First-principles data

* AgBC₄N₄ (P4̄3m), uniaxial [001] strain of -1%: GGA-PBEsol elastic strain energy 0.043 meV/atom, σ (uniaxial, tension positive) -0.077 GPa
* IrAg2CuAl4 (P3m1), +1.6% uniaxial strain along [11-20]: PET-MAD-S 1.6 (machine-learned potential) elastic strain energy 1.772 meV/atom, σ (uniaxial, tension positive) 2.249 GPa